Computed values

compound  system  functional  bonded C–H distance [Å]  height above the topmost non-hydrogen atom of the adsorbate-free surface [Å]
OH-terminated α-cristobalite SiO$_2$(101) bearing 4.9 single Si–OH groups per square nanometer  C atom (bonded to 3 H and Al; C-Al 1.94 Å) of intact adsorbed AlMe2Cl, at a coverage of 0.61/nm²  r2SCAN+rVV10  1.09  2.9